Calculated properties

Pt on Hf's site in amorphous Hf41Si11N48, mean over sites | PBEsol on r2SCAN geometries (remark: not checked against measurements; a learned potential made the glass; some hops don't start from their lowest state; some hops end in hardly any well; sites were chosen for an easy hop of the host's atom) | energy barrier for hopping into an adjacent Hf vacancy: 1.16 eV